First-principles data

* LaNiSi2 (Cmcm): DFT (r2SCAN) mismatch between the occupied Ni d states and those of Pd 0.68 eV
* orthorhombic dinickel silicide (Ni2Si) (Cmc21, #36): DFT (r2SCAN) mismatch between the occupied Ni d states and those of Pd 0.21 eV
* monoclinic B2 Ni4 Zn3 (C2/m, #12): DFT (r2SCAN) mismatch between the occupied Ni d states and those of Pd 0.20 eV
* monoclinic Ni7 Zr2 (C2/m, #12): DFT (r2SCAN) mismatch between the occupied Ni d states and those of Pd 0.67 eV
* Ni2VSi (Fm-3m): DFT (r2SCAN) mismatch between the occupied Ni d states and those of Pd 0.24 eV
* hexagonal B1 Ni4 Zr1 (P6/mmm, #191): DFT (r2SCAN) mismatch between the occupied Ni d states and those of Pd 0.23 eV